Computed values

According to EAM (force field), Ta2W3Mo in Cmm2 has a Hill-averaged shear modulus GH of 112.8 GPa, an E_Hill of 295.4 GPa, an isotropic Poisson ratio (VRH) of 0.310, a longitudinal acoustic velocity (polycrystalline average) of 4.908 km/s, a transverse elastic wave velocity in the polycrystal of 2.577 km/s and a Debye temperature (elastic) of 337.4 K.